Compound & Symmetry & Case & experiment & Functional & Remark & Result \\
\hline
Al2 Co1 Ni1 & P4/mmm & - & - & DFT-PBE & - & unit-cell edge length a 2.895 Å; lattice constant c 5.703 Å; density 5.961 g/cc; average nearest-neighbour interatomic distance 2.488 Å; shortest nearest-neighbor distance 2.480 Å \\
Hf3S4Se2 & - & As substituting for S (site 1 of 2) in a sheet, 1 in 12 & - & DFT-PBE & - & vacuum work function 5.87 eV \\
Bi1 Ga1 Ge2 Te5 & P3m1 & substitutional Br impurity at the Te site (site 4 of 5), 5% Br substitution & - & DFT-r2SCAN & - & average DOS within approximately ±0.4 eV of the Fermi level 0.320 states/eV per atom \\
(11-20) Hf1 Zr1 surface & P-6m2 & d_slab = 12.9 Å & - & r2SCAN+rVV10 & doubtful: it includes the strain energy of another functional's geometry & surface energy per unit area 2.06 J/m2 \\
(11-20) C1 Hf1 W1 surface & P3m1 & d_slab = 7.8 Å & - & DFT-PBE & - & average DOS within approximately ±0.2 eV of the Fermi level 0.706 states/eV per atom \\
(001) γ-lithium aluminum oxide surface & - & d_slab = 4.7 Å & - & PBEsol+D3 & - & electron affinity 2.62 eV \\
tetragonal zirconium dioxide & - & substitutional Ta impurity at the Zr site, 25% Ta substitution & - & LAK & - & cell spin magnetic moment 1 Bohr magnetons; maximum site-projected spin moment 0.713 Bohr magnetons \\
antifluorite dipotassium oxide & - & neutral vacant O site, supercell of 48 atoms, under potassium-rich conditions & - & DFT-PBEsol & - & formation energy E_f 1.28 eV \\
(11-20) N2 Ti1 W1 surface & P-6m2 & d_slab = 7.1 Å & - & MACE-MPA-0 (machine-learned potential) & - & surface energy per unit area 2.08 J/m2 \\
(11-20) Mg5 S4 Se1 surface & R3m & d_slab = 8.1 Å & - & DFT-HSE06 & - & calculated minimum direct band gap 4.050 eV \\
(110) gallium arsenide surface & - & d_slab = 10.0 Å & bulk GaAs (F-43m): band gap 1.42 eV (300 K, bulk) & DFT-PBEsol & - & calculated E_gap 0.69 eV \\
Mo1 Te4 W1 & P-6m2 & - & - & rev-vdW-DF2 & - & unit-cell edge length a 3.535 Å; lattice constant c 14.07 Å \\
C1 Ga2 O1 & P3m1 & - & - & DFT-PBE & - & average DOS within approximately ±0.4 eV of the Fermi level 0.102 states/eV per atom \\
S1 Se1 W1 & P-3m1 & 2D slab, 1-layer & - & LDA (VWN) & doubtful & electron effective mass m* 0.62 m₀ \\
O12 Sn3 Sr4 Zr1 & P4/m & - & - & DFT-PBE & - & electron effective mass m* 0.40 m₀ \\
Al2 Ni1 Ta1 & I-4m2 & substitutional Co impurity at the Ni site, 1/9 substitution & - & DFT-PBE & - & unit-cell edge length a 3.814 Å; lattice constant c 8.133 Å; mean dopant–neighbour distance over the 12 closest atoms 2.750 Å; volume change per atom -0.194 % \\
(100) B1 La1 N1 Ni1 surface & P4/nmm & d_slab = 7.5 Å & - & DFT-PBE & - & surface energy per unit area 1.51 J/m2 \\
Fe1 O3 Sc1 & R32 & - & - & MACE-MPA-0 (machine-learned potential) & not the ground state & atomic volume 11.4 Å³/atom \\
C12 Cd1 Li1 & P6/mmm & substitutional In impurity at the Cd site, 1/4 substitution & - & vdW-DF-cx & doubtful: it includes the strain energy of another functional's geometry & substitution energy E_sub -0.10 eV \\
(100) lithium calcium silicate surface & I-42m & d_slab = 12.6 Å & - & rVV10 & doubtful: the cell may not be fully relaxed & electron affinity 3.41 eV \\
(11-20) nickel trialuminide surface & R-3m & d_slab = 4.3 Å & - & MACE-MPA-0 (machine-learned potential) & - & surface energy per unit area 1.22 J/m2 \\
Al1 Ni1 Ru1 Ta1 & P4mm & - & - & DFT-PBE & - & E_form -0.45 eV per atom \\
carbon & C2/m & neutral lattice vacancy (site 2 of 2), supercell of 36 atoms & - & B3LYP & doubtful: the moment doesn't fit the electron count, so bands are partly filled on this k-mesh & calculated energy gap between occupied and unoccupied states 0.000 eV; cell spin magnetic moment 1 Bohr magnetons; maximum site-projected spin moment 0.165 Bohr magnetons \\
hafnium titanate & - & (100) surface slab, thickness: approx. 12 Å, indexing: ordered cell, substitution: Te for outermost O & - & DFT-PBE & - & VBM depth below vacuum 5.09 eV \\
TiCrO4 & Cmmm & (100) surface, 12.7 Å film & - & PET-OMat-S (machine-learned potential) & - & surface energy per unit area 0.55 J/m2 \\
PdIr & R-3m & (10-11) surface, 9.4 Å film & - & DFT-PBE & - & average DOS within approximately ±0.2 eV of the Fermi level 1.317 states/eV per atom \\
(001) iron monoboride surface & Pnma & d_slab = 5.9 Å & - & DFT-PBEsol & - & surface energy per unit area 3.28 J/m2 \\
Mo1 O4 W1 & - & substitutional Nb impurity at the Mo site in a sheet, 1/6 substitution & - & DFT-r2SCAN & - & substitution energy E_sub -1.36 eV \\
baddeleyite-type TiO2 & P21/c & (010) surface, 9.7 Å film & TiO2 (rutile, P42/mnm): mean surface energy 2.2 J/m² (calorimetry) & PET-OMAD-S (machine-learned potential) & - & surface energy per unit area 2.20 J/m2 \\
Cl6 La1 Y1 & P-6 & - & - & WC & doubtful & hole effective mass (harmonic mean over directions) 1.875 m₀ \\
Li4ZrTiO6 & C2 & - & - & HSEsol & - & calculated E_gap 4.57 eV \\
Cd2 Hg8 S8 Se1 Te1 & Pm & - & - & DFT (LDA) & - & atomic volume 25.9 Å³/atom \\